A surface O atom (bonded to Y, and to Ti of the adsorbate; 0.8 Å above the adsorbate-free surface's top heavy atom) beside the adsorbed product of the step O-H* + TiCl4 → O-TiCl3* + HCl on Y2O3(111) (bixbyite, hydroxylated, bridging OH: 3.1 nm⁻²) (surface coverage 0.52 nm⁻²) was studied in r2SCAN+rVV10 (remark: the product may have lower forms), where its d_O-Y equals 2.31 Å and its distance from surface O to the bonded Ti atom of the adsorbate equals 1.67 Å.